Calculated properties

a single Al adatom on monolayer WSe2
functional: rev-vdW-DF2
remark: the same calculation in r2SCAN+rVV10 missed its lab check on barriers; the program warned about an electronic state
hopping diffusion barrier in the easiest direction: 0.172 eV

monoclinic HfO2 (P21/c), N on O's site next to Ti on Hf's site, charge +2, spin 1/2, on the O site with 3 Hf at a mean 2.08 Å, about C1 symmetry, nucleus: O with 1 N at 1.37 Å, 2 Hf at 2.23 to 2.26 Å and 1 Ti at 2.26 Å, 1.37 Å from the atom with the most spin
functional: r2SCAN on HSE06 geometries
quadrupole coupling eQVzz/h of ¹⁷O: -11.3 MHz
net spin on the atom (in its Voronoi cell): 0.115 electrons

(0001) surface of InN, hydrogen-terminated away from the reaction site, reaction InCH3(g) + NH2* → NH(InH(CH3))* (insertion in a surface bond) at a surface In atom, H on three top atoms in four, a neighbouring In bears H, 1.30 nm² cell
functional: r2SCAN+rVV10
remark: the surface rearranged as it relaxed
zero-point correction to the activation barrier (from the adsorbed state): -0.20 eV
zero-point correction to the transition-state energy (relative to the separated reactants): -0.12 eV
zero-point correction to the adsorption energy before reaction: 0.08 eV
zero-point correction to the reaction energy (from the separated reactants to the product): -0.08 eV

reaction MoCp(CO)2(NO)* → Mo(CO)2(NO)* + (Cp)* on Mo(321) precovered with 10.8 O per nm², 1.67 nm² cell
functional: harmonic transition-state theory on optB88-vdW//rev-vdW-DF2
remark: the same calculation in rev-vdW-DF2 missed its lab check on clean surfaces' barriers; the surface itself rearranges; the layer rearranges into a higher form than its reference, and a lower one may exist; only an estimate, as no saddle converged; may be too fast, as any rise to the separated fragments isn't counted
log10 of the forward rate constant in s⁻¹ (200 °C): -12.9
log10 of the forward rate constant in s⁻¹ (300 °C): -8.2
log10 of the forward rate constant in s⁻¹ (400 °C): -5.0
log10 of the reaction probability per collision from the gas (300 °C, if the layer doesn't block it): -3.9

the reaction Si2H6* → 2 SiH3* on Si-terminated NiSi2(111) precovered with 15.6 Ni per nm², 1.15 nm² cell
functional: RPBE//rev-vdW-DF2
remark: the surface itself rearranges; it binds differently on the clean surface
energy of the transition state less that on the clean surface, both relative to the gas: -2.35 eV

CH₃OH* → CH₃O* + H* on Cp-precovered Ru(101̄5) (1.8 Cp/nm²), 1.69 nm² cell
functional: rev-vdW-DF2
remark: this method missed its lab check on clean surfaces' barriers; the clean surface's cell may differ in width
energy of the transition state less that on the clean surface, both relative to the gas: 0.37 eV

amorphous In-Ga-Zn-O (In:Ga:Zn = 2:3:1), O atom (bonded to 3 In at 2.05 to 2.16 Å), defect-free, quenched sample 5
functional: r2SCAN with semicore states
remark: such values missed their lab check; a learned potential made the glass
quadrupole coupling C_Q of ¹⁷O: 4.08 MHz

ZnO(0001) (wurtzite, hydroxylated, 5.6 bridging OH/nm²), C atom (in C6H16NSi; bonded to H, N and 2 C; one of 2 alike) of reacted SiH3(NiPr2) (split into C6H16NSi (on O) and H (on Zn)), coverage 0.92 per nm²
functional: r2SCAN ΔSCF on r2SCAN+rVV10 geometries
remark: its lab check passed, but had no case like this; the slab has an unscreened polarization field; the slab's own field lowers the top's lines by roughly 0.2 eV against the substrate's; other products may be lower
core-level C 1s binding energy (from the vacuum level of the adsorbate-free surface, calibrated to one measured line): 289.43 eV

antipolar o-HfO₂ (Pbca) with 6.25% Mg cation substitution compensated by 3.12% vacancies on the O sublattice, clamped to the polar phase's (111) plane at +2% biaxial strain, in its own lowest orientation, one quasi-random Hf30Mg2O62 cell
functional: r2SCAN+rVV10
volume per cation site: 33.77 Å³
mean in-plane stress (positive if tensile): 7.5 GPa

V_O–2H complex near the o-Hf₀.₅Zr₀.₅O₂(100)/a-SiO₂ interface, 0.6 Å into the amorphous SiO2 from interface 1
functional: HISS
remark: one site in one model; includes a wider rearrangement of the stack; the passivant doesn't stay bonded at the defect; not checked against measurements
binding energy (positive if bound) relative to 2 free H atoms (Fermi level at the VBM of orthorhombic Hf0.5Zr0.5O2): 11.75 eV
binding energy (positive if bound) relative to 2 free H atoms (Fermi level at mid-gap of orthorhombic Hf0.5Zr0.5O2): 5.31 eV

H₂* → 2H* step on Rh(111) precovered with methylcyclopentadienyl (MeCp) at 2.5 per nm², 1.57 nm² cell
functional: rev-vdW-DF2
remark: not checked against measurements; an adsorbed state may be short-lived; only a state on top of the layer, and a chemisorbed one may have been missed; it may split as it lands
reaction energy (each species adsorbed separately): -0.76 eV

bixbyite lanthanum oxide, Sb_{La}, on the 8a site with 6 O neighbours at a mean 2.45 Å
functional: hybrid DFT (HSE06)
highest stable charge: 2 e
lowest stable charge: -2 e

HfZrO₄ (HZO) (Pc), nearest-neighbor C_{O}–Ga_{Hf} pair, polar orthorhombic phase, Hf and Zr in alternate (001) planes, charge -3, on the O site with 2 Hf at 2.12 to 2.24 Å and 2 Zr at 2.15 to 2.26 Å, atom: C with 1 Ga at 1.94 Å, 2 Zr at 2.15 to 2.19 Å and 1 Hf at 2.18 Å, part of the defect
functional: PBEsol ΔSCF on r2SCAN geometries
remark: such values missed their lab check
core-level C 1s binding-energy shift (relative to C on O's site at charge -2): 0.24 eV

Au_i in amorphous Al₂O₃, charge -1, mean over cells' lowest sites
functional: DFT (r2SCAN)
remark: this method missed its lab check; a learned potential made the glass
distance from Au to its nearest atom: 2.57 Å

monoclinic zirconia (P2₁/c), nearest-neighbor Hf_{Zr}–Si_{Zr} pair, charge -1, spin 1/2, about C1 symmetry, nucleus: Hf with 7 O at 2.04 to 2.26 Å, part of the defect, 3.45 Å from the atom with the most spin
functional: hybrid DFT (HSE06)
remark: the isotropic part lacks core polarization
principal ¹⁷⁷Hf hyperfine value (smallest in size): 13.6 MHz
principal ¹⁷⁷Hf hyperfine value (middle in size): 14.0 MHz
principal ¹⁷⁷Hf hyperfine value (largest in size): 16.8 MHz

cleavage of SiH₃N(CH₃)₂* into SiH₂N(CH₃)₂* + H* on a Mo₃Si(110) slab terminated by Si and pre-covered by 3.7 N(CH₃)₂ per nm², 1.35 nm² cell
functional: harmonic transition-state theory on RPBE//rev-vdW-DF2
remark: the layer rearranges into a higher form than its reference, and a lower one may exist; the search may have missed a lower arrangement of the layer; any barrier to entering the layer is left out; may be too fast, as any rise to the separated fragments isn't counted
log10 of the reaction probability per collision from the gas (300 °C, if the layer doesn't block it): -5.1

transition state of the gas-phase abstraction Rh(EtCp)(cod) + CH3 → Rh(cyclo[C(CHCH3)CHCHCHCH])(cod) + CH4, doublet path; cod: 1,5-cyclooctadiene
functional: ωB97X-D3(BJ)
C-H distance (breaking bond): 1.28 Å
C-H Mayer bond order (breaking bond): 0.55
C-H distance (forming bond): 1.42 Å
C-H Mayer bond order (forming bond): 0.49

NH₂/NH-terminated β-Si₃N₄(0001) (6.0 NH₂ nm⁻², 6.0 NH nm⁻²), band of the Si-N stretch of NH2 bonded to Si (one mode per cell) at the reacting site after the step N-Hf(NH2)(NMe2)2* + NH3 → N-Hf(NH2)2(NMe2)* + HNMe2 (earlier: Hf(NMe2)4 binds at N-H and loses NMe2 as HNMe2, then NH3 replaces the grafted group's NMe2 with NH2, releasing HNMe2), 1.5 nm² cell
functional: DFT (PBEsol)
remark: not checked against measurements; another conformer than in r2SCAN+rVV10; the product may have lower forms; rough, from few k-points
infrared intensity (per cell, summed over both in-plane directions): 140 km/mol

reaction MoH2Cp2* → MoHCp2* + H* on Si-terminated tetragonal MoSi2(112) precovered with 4.8 I per nm², 1.65 nm² cell
functional: RPBE//rev-vdW-DF2
remark: the surface itself rearranges; the layer rearranges into a higher form than its reference, and a lower one may exist; the clean surface was searched harder than the layer
energy of the transition state less that on the clean surface, both relative to the gas: 2.19 eV

gaseous SeH(NCO), name: hydrido(isocyanato)selenium
functional: binary-encounter-Bethe (BEB) theory on G0W0 levels//ωB97X-D3(BJ)
remark: not checked against measurements
electron energy at the peak of the ionization cross section: 77 eV

amorphous In-Ga-Zn-O (In:Ga:Zn = 1:2:1), O atom (neighbours Ga at 1.82 Å (which has 4 O), In at 2.11 Å (5 O), In at 2.18 Å (5 O); 3.09 Å from the defect) at an O vacancy (charge 0; the missing O was bonded to 2 In and 1 Ga; nearest metals Zn at 1.5 Å, Ga at 1.8 Å, In at 2.2 Å, In at 2.4 Å and In at 3.7 Å), 1 eV broadening, energy scale calibrated to ZnO's measured peak
functional: LAK with a full core hole on r2SCAN geometries
remark: not checked against measurements; a learned potential made the glass
peak cross-section of the O K-edge absorption (1st of 2 peaks): 1.04 Mb
peak cross-section of the O K-edge absorption (2nd of 2 peaks): 0.99 Mb

CHNC* dissociation into CH* + CN* on ScSi(010) with a mixed Sc/Si termination (c < a < b)
functional: harmonic transition-state theory on rev-vdW-DF2
remark: this method missed its lab check on barriers
log10 of the forward rate constant in s⁻¹ (200 °C): 4.2
log10 of the forward rate constant in s⁻¹ (300 °C): 5.8
log10 of the forward rate constant in s⁻¹ (400 °C): 6.9
log10 of the backward rate constant in s⁻¹ (300 °C, per site at unit coverages): -4.4

In-Ga-O in the amorphous phase (In:Ga at. ratio 1:1), In atom (bonded to 5 O; 3.27 Å from the defect) at an O vacancy holding one H (charge -1; as H on metal; the missing O was bonded to 3 In and 1 Ga; nearest metals Ga at 1.7 Å, In at 2.0 Å, In at 2.4 Å, In at 2.7 Å and In at 2.9 Å)
functional: HSE06 on r2SCAN geometries
remark: such values missed their lab check, which had only other elements; a learned potential made the glass; the structure isn't a minimum in HSE06; it may ionize in a larger cell; metals trap two of the electrons, and in HSE06 such forms are almost never as stable as charge +1; the sign means little, as η is near 1
quadrupole coupling C_Q of ¹¹⁵In: 203 MHz

tetragonal Al₂AsSb (P4̄m2), Mo_{Al}, an ordered alloy
functional: DD-RSH-CAM
remark: spin-orbit coupling matters here, and is left out; less sure for a partly filled d or f shell
transition level above valence band (+1/0): 0.47 eV
transition level below conduction band (+1/0): 0.95 eV

an O vacancy near the interface of SiO2 on the polar faces of 4H-SiC (model 4), 5.1 Å into the amorphous SiO2 from interface 1, the Si face, (0001), of 4H-SiC against SiO2, total charge 0, reaction: Si-Si + a free H atom → Si• + H-Si, or a bridge of H
functional: r2SCAN + transition-state theory with a kT/h prefactor
remark: one path at one site in one model; may include a change elsewhere in the stack; not checked against measurements
log10 of the zero-point-corrected reverse rate per second (at 125 °C): -14.7
log10 of the zero-point-corrected reverse rate per second (at 400 °C): -3.2

diamond(001)-2×1, otherwise covered with H, reaction NH3(g) → NH2* + H* (dissociative adsorption) at the two atoms of one dimer (bare C and bare C), 1.01 nm² cell
functional: ωB97M-V//r2SCAN+rVV10
remark: not checked against measurements
adsorption energy before reaction (negative if bound): -0.23 eV
reaction energy (from the separated reactants to the product): -3.02 eV

La/V co-substituted Pca2₁ ZrO₂ (La on 9.38% of cation sites, V on 9.38% of cation sites), stress-free, one quasi-random Zr26La3V3O64 cell, single domain, axis 1 the long one and 3 along the polarization as counted from fluorite
functional: DFT (r2SCAN)
remark: not checked against measurements; the polar phase is strongly distorted; uncertain, as one strain is very soft
piezoelectric constant d33: -6.7 pm/V
piezoelectric constant d31: -29.1 pm/V
piezoelectric constant d32: -3.8 pm/V
piezoelectric constant d15: -28.4 pm/V
piezoelectric constant d24: 21.2 pm/V

P6₃mc phase of InN with 1.39% of its nitrogen atoms replaced by tellurium (4.5×10²⁰ cm⁻³), periodic array of neutral dopants, at the undoped r2SCAN lattice, no spin-orbit coupling
functional: TASK on r2SCAN geometries
remark: not checked against measurements
dopant scattering potential for electrons (rms matrix element times cell volume, between states 0.37 Å⁻¹ apart and 0.90 eV from the band edge): 56 eV Å³

GaN (gallium nitride), nearest-neighbor B_{Ga}–Li_{Ga} pair, net spin 1 μB at charge +1 and 0 μB at charge 0, in a metastable form at charge 0
functional: DD-r2SCAN + one-dimensional multiphonon theory with HSE06 coupling
remark: the same atoms are lower as another defect; other routes probably dominate; such values missed their lab check badly, and real capture can be far faster
direct multiphonon capture cross-section at 300 K (electron capture at charge +1): 6.4e-18 cm²

gaseous MgCp(SiMe3), name: (cyclopentadienyl)(trimethylsilyl)magnesium
functional: binary-encounter-Bethe (BEB) theory on G0W0 levels//ωB97X-D3(BJ)
remark: not checked against measurements
total electron-impact ionization cross section at 10 eV: 1.05 Å²
total electron-impact ionization cross section at 12 eV: 2.81 Å²
total electron-impact ionization cross section at 15 eV: 6.25 Å²
total electron-impact ionization cross section at 20 eV: 13.0 Å²
total electron-impact ionization cross section at 30 eV: 22.0 Å²
total electron-impact ionization cross section at 50 eV: 28.3 Å²

a-La₂Si₂O₇, reaction La-O + HCl → La-Cl + H-O of one molecule with one La-O bond, at one 2.43 Å bond picked for a low transition state, with the attacked La bonded to 9 O, and the leaving O to 1 Si and 2 La at angles of 103° and 110° to the bond
functional: r2SCAN+rVV10
remark: a learned potential made the glass; other bonds change too; the molecule falls apart with no barrier; the attacked bond doesn't fully break
zero-point correction to the reaction energy (from the free gas and the empty glass): 0.14 eV

gaseous Bi(SH)3, name: tris(sulfanyl)bismuth
functional: binary-encounter-Bethe (BEB) theory on G0W0 levels//ωB97X-D3(BJ)
remark: not checked against measurements
total electron-impact ionization cross section at 10 eV: 0.298 Å²
total electron-impact ionization cross section at 12 eV: 1.94 Å²
total electron-impact ionization cross section at 15 eV: 5.07 Å²
total electron-impact ionization cross section at 20 eV: 9.64 Å²
total electron-impact ionization cross section at 30 eV: 15.1 Å²
total electron-impact ionization cross section at 50 eV: 18.2 Å²